Calculated properties

- amorphous SiO2 with 4.1 OH per nm², RuO4 adsorbed on a full inhibitor layer of butyl(dimethylamino)dimethylsilane (bound by SiMe2(nBu)(NMe2) + H* → SiC6H15* + C2H7N; 2.1 per nm²), 1.45 nm² cell, gas at 10 Pa: transition-state theory on rev-vdW-DF2//r²SCAN+rVV10 (remark: not checked against measurements; one patch of a glass that a learned potential made; the slab has a lower form; with estimated vibrations) log10 of the equilibrium fractional coverage by the intact molecule, ignoring reactions (250 °C) -7.5
- Ru (0001), bare, HfCl4 adsorbed on a full inhibitor layer of isopropanol (bound by iPrOH → C3H7O* + ½ H2; 3.8 per nm²), A = 1.57 nm², P = 10 Pa: transition-state theory on rev-vdW-DF2//r²SCAN+rVV10 (remark: not checked against measurements; it binds more strongly between the inhibitors; rates may be too high at low temperature; with estimated vibrations) log10 of the equilibrium fractional coverage by the intact molecule, ignoring reactions (250 °C) -10.2
- amorphous Si3N4 with 4.3 NH2 and 4.3 NH per nm², carrying the product of Mo(C6H6)2 → Mo(C6H6)* + C6H6, H2 adsorbed, A = 1.16 nm², P = 10 Pa: transition-state theory on HSE06-D3(BJ)//r²SCAN+rVV10 (remark: not checked against measurements; includes a rearrangement of the surface; one patch of a glass that a learned potential made; the adsorbed molecule has a nearly broken bond; the precursor's own reaction is doubtful; the slab has a lower form) log10 of the equilibrium fractional coverage by the intact molecule, ignoring reactions (250 °C) -9.0
- bare TiN(100), bis(ethylcyclopentadienyl)ruthenium adsorbed on a full inhibitor layer of butanethiol (bound by BuSH → C4H9S* + ½ H2; 5.6 per nm²), less one molecule per cell,, 1.78 nm² cell, gas at 10 Pa: transition-state theory on rev-vdW-DF2//r²SCAN+rVV10 (remark: not checked against measurements; the reference layer relaxed to a lower form; with estimated vibrations) log10 of the equilibrium fractional coverage by the intact molecule, ignoring reactions (250 °C) -9.8
- Cu (111), bare, H2O adsorbed on a full inhibitor layer of hexafluoroacetylacetone (enol) (bound by Hhfac → C5HO2F6* + ½ H2; 2.7 per nm²), A = 1.48 nm², P = 10 Pa: transition-state theory on r²SCAN+rVV10 (remark: this method missed its lab check on layers' densities and losses; includes a rearrangement of the surface) log10 of the equilibrium fractional coverage by the intact molecule, ignoring reactions (250 °C) -7.5
- a-Al₂O₃ slab with 7.2 surface OH per nm², SnCl4 adsorbed, A = 1.11 nm², P = 10 Pa: transition-state theory on HSE06-D3(BJ)//r²SCAN+rVV10 (remark: not checked against measurements; one patch of a glass that a learned potential made; the slab has a lower form) log10 of the equilibrium fractional coverage by the intact molecule, ignoring reactions (250 °C) 0.0
- a-TiO₂ slab with 4.1 surface OH per nm², bis(ethylcyclopentadienyl)ruthenium adsorbed on a full inhibitor layer of acetylacetone (enol) (bound by Hacac + OH* → C5H7O2* + H2O; 2.0 per nm²), less one molecule per cell,, A = 1.46 nm², P = 10 Pa: transition-state theory on HSE06-D3(BJ)//r²SCAN+rVV10 (remark: not checked against measurements; one patch of a glass that a learned potential made; with estimated vibrations) log10 of the equilibrium fractional coverage by the intact molecule, ignoring reactions (250 °C) -4.0
- W (110), bare, C6H6 adsorbed, A = 1.13 nm², P = 10 Pa: transition-state theory on optB88-vdW//r²SCAN+rVV10 (remark: not checked against measurements) log10 of the equilibrium fractional coverage by the intact molecule, ignoring reactions (250 °C) 0.0